We ran r²SCAN on rhombohedral MnCo3Al4(11-20) surface (space group R-3m, rhombohedral) and found that its electron work function is 4.69 eV.

When tetragonal GdAg8Hg15BeB7Se32 (space group P-4, tetragonal) is calculated with r2SCAN+rVV10 (remark: the magnetic order is undecided), the total magnetic moment per atom is 0.11 μ_B/atom.